At the ωB97M-V//ωB97X-D3(BJ) level, the gas-phase dissociative ionization e⁻ + GaMe3(OH2) → GaMe3⁺ + H2O + 2 e⁻ (remark: not checked against measurements) shows a thermochemical threshold at 0 K of 8.96 eV.
According to PBE0-D3(BJ)//ωB97X-D3(BJ), electron-impact dissociative attachment of CF2ClI gas forming CF2I and Cl⁻ (remark: not checked against measurements) has a thermochemical threshold at 0 K of -0.23 eV.
According to ωB97M-V//ωB97X-D3(BJ), e + PHF2 → F + PHF+ + 2e (dissociative ionization, gas phase) (remark: not checked against measurements) has a thermochemical threshold at 0 K of 14.47 eV.
According to B2GP-PLYP-D3(BJ)//ωB97X-D3(BJ), the gas-phase dissociative electron attachment e⁻ + MoCl5(NHMe) → MoCl4(NHMe) + Cl⁻ (remark: not checked against measurements) has a thermochemical threshold at 0 K of -1.85 eV.